Computed values

| crystal | space group | system | theory | remark | energy relative to the R3m order with 20% unlike pairs [meV/atom] |
|---|---|---|---|---|---|
| W2S3Se | R3m | R3m order with 15% unlike pairs | HISS+SOC | doubtful: it includes the strain energy of another functional's geometry | 0.926 |